DFT results

With HSE06, as a correction to r2SCAN+rVV10, we obtain for the (001) triclinic WBS<sub>4</sub> surface in P1 an ionisation energy calculated with HSE06 of 5.52 eV and an electron affinity χ calculated with HSE06 of 3.68 eV.

Calculations on the (001) monoclinic CrTe<sub>3</sub>O<sub>12</sub> surface in P2<sub>1</sub> with HSE06, as a correction to r2SCAN+rVV10 yield an ionisation energy calculated with HSE06 of 10.00 eV and an EA (HSE06, most stable surface) of 7.13 eV.